r²SCAN predicts that the hafnium zirconium nitride Hf4ZrN4 in I4/m, no. 87 has an elastic shear modulus of 128 GPa and a tensile modulus of 326 GPa.
r²SCAN predicts that the Ca-La-Cu compound CaLaCu4 in P6/mmm, no. 191 has an elastic shear modulus of 18 GPa and a tensile modulus of 49 GPa.
r²SCAN gives LaRhO3 in Pnma an elastic shear modulus of 63 GPa and a tensile modulus of 171 GPa.
r²SCAN gives SrLaZnSbO6 in P2_1, no. 4 an elastic shear modulus of 62 GPa and a tensile modulus of 164 GPa.
r2SCAN+rVV10 predicts that Sr6Zn3In2Sn2Se16 in I2_13, no. 199 has an elastic shear modulus of 19 GPa and a tensile modulus of 49 GPa.
r²SCAN predicts that Hf2BSb in P6_3/mmc, no. 194 has an elastic shear modulus of 71 GPa and a tensile modulus of 180 GPa.
r²SCAN predicts that the titanium tungsten oxide TiWO5 in Cc, no. 9 has an elastic shear modulus of 31 GPa and a tensile modulus of 73 GPa.
r2SCAN+rVV10 gives LiVO2(OH)2 in C2 an elastic shear modulus of 16 GPa and a tensile modulus of 42 GPa.
r2SCAN+rVV10 predicts that Cd6GeTe8 in Imm2, no. 44 has an elastic shear modulus of 12 GPa and a tensile modulus of 32 GPa.
GGA-PBEsol predicts that CeNb2C3 in P-3m1 has an elastic shear modulus of 146 GPa and a tensile modulus of 365 GPa.
r²SCAN predicts that the bismuth gallium tungsten oxide BiGaWO6 in P31c, no. 159 has an elastic shear modulus of 52 GPa and a tensile modulus of 130 GPa.
GGA-PBEsol predicts that CuHf3S6 in P31m has an elastic shear modulus of 34 GPa and a tensile modulus of 85 GPa.
r2SCAN+rVV10 predicts that BaSr4O5 in C2/m has an elastic shear modulus of 54 GPa and a tensile modulus of 136 GPa.
r²SCAN predicts that the scandium indium oxide ScIn2O2 in R-3m, no. 166 has an elastic shear modulus of 27 GPa and a tensile modulus of 72 GPa.
r²SCAN gives Sc3Zr5N8 in R-3m an elastic shear modulus of 174 GPa and a tensile modulus of 421 GPa.
r2SCAN+rVV10 gives Ru2GaAs in P21 an elastic shear modulus of 87 GPa and a tensile modulus of 227 GPa.
r2SCAN+rVV10 predicts that CsCuTiSeS2 in Pnma, no. 62 has an elastic shear modulus of 22 GPa and a tensile modulus of 54 GPa.
r2SCAN+rVV10 gives the potassium niobium telluride KNbTe2 in P6_3/mmc, no. 194 an elastic shear modulus of 30 GPa and a tensile modulus of 74 GPa.
r²SCAN gives W24Mo3TcGeAs in P4mm, no. 99 an elastic shear modulus of 150 GPa and a tensile modulus of 381 GPa.
r2SCAN+rVV10 gives the calcium indium nitride CaInN in Cmcm, no. 63 an elastic shear modulus of 63 GPa and a tensile modulus of 151 GPa.
r²SCAN gives the yttrium gallium hafnium nitride Y2GaHf3N3 in Cmcm, no. 63 an elastic shear modulus of 116 GPa and a tensile modulus of 281 GPa.
r2SCAN+D4 gives SiAs4Te7 in P-3m1 an elastic shear modulus of 25 GPa and a tensile modulus of 61 GPa.
r²SCAN gives Ba2La2Sb3 in I-4 an elastic shear modulus of 21 GPa and a tensile modulus of 53 GPa.
r²SCAN gives CsTa6Si6N15F in P-6, no. 174 an elastic shear modulus of 43 GPa and a tensile modulus of 108 GPa.
r2SCAN+rVV10 predicts that W2Te3Se in P6_3/mmc, no. 194 has an elastic shear modulus of 32 GPa and a tensile modulus of 76 GPa.
r²SCAN predicts that the lithium vanadium oxide LiV3O4 in Cmmm, no. 65 has an elastic shear modulus of 100 GPa and a tensile modulus of 252 GPa.
r²SCAN gives K2Ge2SiO7 in P2_1, no. 4 an elastic shear modulus of 34 GPa and a tensile modulus of 87 GPa.
r2SCAN+D4 gives Ti2Nb4N3Cl5F in Pc, no. 7 an elastic shear modulus of 18 GPa and a tensile modulus of 49 GPa.
r2SCAN+rVV10 gives CuSi2N3 in Cmc2_1, no. 36 an elastic shear modulus of 112 GPa and a tensile modulus of 281 GPa.
r²SCAN predicts that the Sc-Pd-Sn compound Sc3Pd4Sn in Im-3m, no. 229 has an elastic shear modulus of 37 GPa and a tensile modulus of 101 GPa.
r²SCAN predicts that Ca4Hf3TiO12 in R-3 has an elastic shear modulus of 65 GPa and a tensile modulus of 170 GPa.
GGA-PBEsol gives the cerium manganese carbide Ce2Mn2C3 in C2/m, no. 12 an elastic shear modulus of 65 GPa and a tensile modulus of 171 GPa.